Computed values

CaAu2Al (P6_3/mmc), element: Al
functional: GGA-PBE
principal EFG component V_zz at Al: 3.32 10²¹ V/m²
η_Q(Al): 0.00
²⁷Al nuclear quadrupole coupling constant C_Q: 11.76 MHz
ν_NQR of the highest-frequency ²⁷Al line: 3.53 MHz